Calculated properties

[r2SCAN+SOC] SrGa2P2 (R-3m): calculated E_gap = 0.30 eV
[CAM-B3LYP] F2FrK (R-3m), -3.6% biaxial strain parallel to (0001), zero out-of-plane strain: calculated E_gap = 10.25 eV
[HSE06 hybrid DFT] Be2LiNaP2 (P-3m1): calculated E_gap = 2.25 eV
[r2SCAN meta-GGA] Ag2Te4ZnZr (I-4): calculated E_gap = 1.00 eV
[DD-RSH-CAM] palladium selenate (PdSeO4) (C2/c), +2.4% uniaxial strain parallel to [100]: calculated E_gap = 5.46 eV
[HSE12s] Mo2NbRu (Imm2): calculated E_gap = 0.00 eV
[optPBE-vdW] Si3CGe2 (I-4m2): calculated E_gap = 0.00 eV
[HSEsol] BaBe2P2 (P-3m1): calculated E_gap = 0.54 eV